Simulation summary

r2SCAN+U gives a (110)-oriented CoSr2Si2O7 surface (space group P-421m) (terminated by a half-occupied layer of Co, with 2 O beneath, from the bulk band edges) a valence band maximum below the vacuum level of 5.06 eV.